{"formula": "Bi2Sb2Se3Te3", "sg": "Pm", "xc": "GGA-PBE", "average bond length from Bi to its 6 closest atoms [Å]": 3.068}